Computed values

ordered Ba3Si0.5Ge0.5O (space group I-42m); SG4 (remark: doubtful: the cell and its end members may not have kept one structure); E_mix (ref. Ba3GeO and Ba3SiO, both I4/mcm) 0.041 meV/atom